When Y3As5O12 (I-43m) is calculated with HSE06, the volume is 14 Å³/atom.